First-principles data

Ru₂Ni (space group P4/nmm, #129) / MACE-MPA-0 (machine-learned potential) / shear modulus (Hill average) 149.0 GPa / Young's modulus (Hill average) 378.2 GPa / Poisson's ratio (Hill average) 0.269 / longitudinal speed of sound in a polycrystal 6.534 km/s / transverse speed of sound in a polycrystal 3.674 km/s / elastic Debye temperature 516.6 K
MgZnSn2O6 (space group R3) / PBEsol (remark: doubtful: it includes the strain energy of another functional's geometry) / formation energy -1.91 eV/atom